Calculated properties

- anti-K2NiF4-type Ca4As2O: r²SCAN+rVV10 formation enthalpy -2.0 eV/atom
- HfZrN2 (P4/mmm): r²SCAN formation enthalpy -1.9 eV/atom